{"compound": "an O vacancy near the interface of SiO2 on 4H-SiC(1-100)", "system": "3.2 Å into the amorphous SiO2 from interface 2, at a site bonded to 2 Si", "method": "TASK", "remark": "one site in one model; shallow levels aren't counted", "lowest-energy charge state throughout the 4H-SiC gap [e]": 0.00}